Simulation summary

In experiments on HgSe (zinc blende, F-43m), the hole mass is 0.78 m_e (single value). Calculations on cinnabar-type HgSe (P3221) with r²SCAN+rVV10, averaged at 300 K yield an average hole effective mass of 1.47 m0. Calculations on α-TiNBr (#59) with r²SCAN+D4, averaged at 300 K yield an average hole effective mass of 0.40 m0. Calculations on Ag2HgI4 (#82) with r²SCAN+D4, averaged at 300 K yield an average hole effective mass of 0.95 m0. Calculations on Mg2SnS4 (#82) with r²SCAN, averaged at 300 K yield an average hole effective mass of 1.69 m0.